rev-vdW-DF2 predicts that the band of the skeletal bend at N bonded to two C and Si (mixed with the motion of the slab's own bonds; skeletal bend at Si bonded to N and three Si; the lower in wavenumber of 2 such; one mode per cell) at the reacting site after the step Hf(NEtMe)4 → Hf(NEtMe)3* + NEtMe* on bare Si(100), with buckled dimers (p(2×2)) (1.2 nm² cell) (remark: not checked against measurements; the product may have lower forms; less sure, as it couples to atoms that were held) has an infrared intensity (per cell, field normal to the surface) of 0.2 km/mol.
r²SCAN+rVV10 gives the band of the antisymmetric N-H stretch of weakly hydrogen-bonded NH2 bonded to Si (the higher in wavenumber of 2 such; one mode per cell) at the reacting site after the step Mo(CO)6 → Mo(CO)5* + CO on β-Si3N4(0001) covered with NH2 (6.0 nm⁻²) and NH (6.0 nm⁻²) (1.5 nm² cell) (remark: not checked against measurements; the product may have lower forms) an infrared intensity (per cell, field normal to the surface) of 16 km/mol.
DFT-PBEsol predicts that the band of the rock of CH3 bonded to Si (the 2nd highest in wavenumber of 4 such; one mode per cell) at the reacting site after the step O-H* + SiMe3Cl → O-SiMe2Cl* + CH4 on (101) surface of α-cristobalite SiO2 with 4.9 Q³ silanols/nm² (1.6 nm² cell) (remark: not checked against measurements; the product may have lower forms; rough, from few k-points) has an infrared intensity (per cell, summed over both in-plane directions) of 160 km/mol.
DFT-PBEsol gives the band of the antisymmetric stretch of H bonded to two Si (one mode per cell) at the reacting site after the step Cl* + H* → HCl(g) (with both atoms from the first of two neighbouring top atoms that aren't dimerised (SiH-Cl and SiH-H); each site atom also has an outer H) on otherwise H-covered Ge(001)-2×1, with its top layer of Si (2.6 nm² cell) (remark: not checked against measurements; the product may have lower forms; rough, from few k-points) an infrared intensity (per cell, summed over both in-plane directions) of 2800 km/mol.
r²SCAN+rVV10 predicts that the band of the skeletal bend at C bonded to C and two O (mixed with the skeletal bend at C bonded to C and three F; the lower in wavenumber of 2 such; one mode per cell) at the reacting site after the step OH* + CF3COOH → O2CCF3* + H2O on hydroxylated monoclinic HfO2(-111), with 2.3 terminal OH and 2.3 bridging OH per nm² (1.3 nm² cell) (remark: not checked against measurements; the product may have lower forms) has an infrared intensity (per cell, field normal to the surface) of 0.4 km/mol.
DFT-PBEsol gives the band of the antisymmetric deformation of CH3 bonded to C (mixed with the antisymmetric deformation of CH3 bonded to N; scissor of CH2 bonded to C and N; 5 modes per cell) at the reacting site after the step N-H* + Hf(NEtMe)4 → N-Hf(NEtMe)3* + HNEtMe on AlN(10-10) fully covered with Al–NH2 and N–H groups (one adsorbate per top-layer Al or N) (0.9 nm² cell) (remark: not checked against measurements; the product may have lower forms; rough, from few k-points) an infrared intensity (per cell, summed over both in-plane directions) of 29 km/mol.
DFT-PBEsol gives the band of the symmetric Ru-O stretch of O bonded to three Ru (2 modes per cell) at the reacting site after the step O2 → O* + O* (O2 dissociates at its O-O bond) on bare Ru(0001) (1.0 nm² cell) (remark: not checked against measurements; the product may have lower forms) an infrared intensity (per cell, field normal to the surface) of 6.8 km/mol.
DFT-PBEsol predicts that the band of the torsion of OH bonded to Ta (mixed with the Ta-O stretch of OH bonded to Ta; one mode per cell) on amorphous Ta2O5 with 4.7 OH/nm² (1.3 nm² cell) (remark: not checked against measurements; one small patch, and a learned potential made the glass) has an infrared intensity (per cell, field normal to the surface) of 2.0 km/mol.
DFT-PBEsol predicts that the band of the bend of OH bonded to Si (the highest in wavenumber of 3 such; 2 modes per cell) on amorphous Si2N2O surface terminated with 1.7 NH2, 3.4 OH and 3.4 NH groups per nm² (1.2 nm² cell) (remark: not checked against measurements; one small patch, and a learned potential made the glass) has an infrared intensity (per cell, field normal to the surface) of 130 km/mol.
DFT-PBEsol gives the band of the O-H stretch of weakly hydrogen-bonded OH bonded to two Zr (one mode per cell) at the reacting site after the step O-H* + MoO2Cl2 → O-MoO2Cl* + HCl on ZrO2(-111) (monoclinic, hydroxylated, 4.5 bridging OH/nm²) (1.3 nm² cell) (remark: not checked against measurements; the product may have lower forms; rough, from few k-points) an infrared intensity (per cell, summed over both in-plane directions) of 410 km/mol.
r²SCAN+rVV10 gives the band of the bend of OH bonded to two Al (the 4th highest in wavenumber of 4 such; one mode per cell) at the reacting site after the step O-H* + MoOCl4 → O-MoOCl3* + HCl on hydroxylated α-Al2O3(0001) with a bridging OH density of 15.3 nm⁻² (1.4 nm² cell) (remark: not checked against measurements; the product may have lower forms; less sure, as it couples to atoms that were held) an infrared intensity (per cell, field normal to the surface) of 13 km/mol.